Calculated properties

At the DFT-r2SCAN level, MoFeCo4Ga2 (I41/amd) shows a largest local moment of 3.02 Bohr magnetons, a magnetization of 0.97 T, a Fermi-level spin polarization magnitude of 97 % and a magnetic energy difference ΔE = E_other − E_FM (lowest-energy other order) of 113 meV per magnetic atom.

At the DFT-r2SCAN level, tetragonal Mn2FeSi (P4/nmm, tetragonal) shows a largest local moment of 3.17 Bohr magnetons, a magnetization of 0.34 T and a Fermi-level spin polarization magnitude of 34 %.